Calculated properties

compound  space group  functional  width of hyperbolic range [eV]  mean interband ε2 from 800 to 2500 nm
YPt3Al2  P6_3/mmc  r²SCAN  0.00  34
PdPt2Au8  C2/m  r²SCAN  0.00  32
La2Cu3Ga4Ge  P-4m2  r²SCAN  0.00  33
Mg14GaSb  Amm2  r²SCAN  0.00  88
MgSn5  C2/m  r²SCAN  0.00  91
Sc3RhZn2  Cmmm  r²SCAN  0.00  27
Ag6ZnGa8  R-3  r²SCAN  0.00  74
SrMgAgAu  R3m  r²SCAN  0.00  26
Ca2RhSi  R3m  r²SCAN+rVV10  0.26  16
Ca2Ag3Au4  Fmmm  r²SCAN  0.00  44
CaNiCu2  R-3m  r²SCAN  0.00  37
Y8Ge3AsTe4  R-3m  r²SCAN+rVV10  0.00  4.4
BaIrCuGa  R3m  r²SCAN  0.00  25
BaSr2CaRh  P4/mmm  r²SCAN  0.00  22
CaPd3Zn2  P6/mmm  r²SCAN  0.22  18
La2Pt4Ga3Bi  P-4m2  r²SCAN  0.00  41